At the HSE06 ΔSCF on r2SCAN+rVV10 geometries level, a Hf atom (in Br3Hf; bonded to 3 Br, and to 3 O of the surface) of the adsorbed product of the step O-H* + HfBr4 → O-HfBr3* + HBr on HfO₂(-111) (monoclinic, hydroxylated, 2.3 terminal OH nm⁻² + 2.3 bridging OH nm⁻²) (adsorbate coverage of 0.76 per nm²) (remark: its lab check passed, but had no case like this; its calibration, in a metal, may not carry over; the product may have lower forms; less sure for a transition metal in a compound) shows a core-level Hf 4f7/2 binding energy (from the vacuum level of the adsorbate-free surface, calibrated to one measured line) of 21.86 eV.